Simulation summary

## Na3Ca2TaO6 (Fddd, No. 70), (001) slab, film 14.6 angstroms in thickness
HSE06 results
mean distance to the nearest neighbour: 2.141 Å
distance between the film's outermost nuclei: 12.93 Å
shortest distance between two atoms: 1.950 Å

## Zr2NbRh (P4/mmm), (110) surface, 7.0 Å film
r²SCAN results
mean distance to the nearest neighbour: 2.800 Å
distance between the film's outermost nuclei: 4.676 Å
shortest distance between two atoms: 2.675 Å

## VFePt2 (Pmmn, No. 59), (100) slab, film 6.4 angstroms in thickness
GGA-PBEsol results
remark: doubtful
mean distance to the nearest neighbour: 2.590 Å
distance between the film's outermost nuclei: 4.266 Å
shortest distance between two atoms: 2.571 Å

## Co2Al3 (R-3m), (10-11) surface, 7.1 Å film
r²SCAN results
mean distance to the nearest neighbour: 2.394 Å
distance between the film's outermost nuclei: 5.881 Å
shortest distance between two atoms: 2.326 Å

## MnIr3 (P-6m2, No. 187), (11-20) slab, film 5.4 angstroms in thickness
GGA-PBEsol results
remark: doubtful
mean distance to the nearest neighbour: 2.531 Å
distance between the film's outermost nuclei: 3.885 Å
shortest distance between two atoms: 2.488 Å

## Pd4Cu3Ga2, (10-10) slab, ca. 7 Å thick, in the ordered crystal's own setting, outermost Cu sites occupied by Zn
GGA-PBEsol results
mean distance to the nearest neighbour: 2.513 Å
height between the outermost atoms: 5.771 Å
distance from a replaced site to the nearest atom of the rest of the film: 2.475 Å

## TiPd, (010) slab, ca. 11 Å thick, in the ordered crystal's own setting, outermost Pd sites occupied by Au
GGA-PBEsol results
mean distance to the nearest neighbour: 2.681 Å
height between the outermost atoms: 9.201 Å
distance from a replaced site to the nearest atom of the rest of the film: 2.708 Å

## Fe6Co (I4/mmm), (101) surface, 8.3 Å film
GGA-PBEsol results
mean distance to the nearest neighbour: 2.392 Å
distance between the film's outermost nuclei: 7.775 Å
shortest distance between two atoms: 2.362 Å

## CaNbO3 (Pnma, No. 62), (001) slab, film 10.9 angstroms in thickness
r²SCAN results
mean distance to the nearest neighbour: 2.051 Å
distance between the film's outermost nuclei: 9.995 Å
shortest distance between two atoms: 1.841 Å

## LuAgTe2 (P-421m, No. 113), (101) slab, film 7.7 angstroms in thickness
HSE06 results
mean distance to the nearest neighbour: 2.819 Å
distance between the film's outermost nuclei: 6.506 Å
shortest distance between two atoms: 2.728 Å

## LiAuC2 (P-6m2, No. 187), (11-20) slab, film 13.1 angstroms in thickness
HSE06 results
mean distance to the nearest neighbour: 1.676 Å
distance between the film's outermost nuclei: 11.70 Å
shortest distance between two atoms: 1.234 Å

## Zr2AlSi2 (Immm, No. 71), (100) slab, film 3.9 angstroms in thickness
r²SCAN results
mean distance to the nearest neighbour: 2.577 Å
distance between the film's outermost nuclei: 2.688 Å
shortest distance between two atoms: 2.458 Å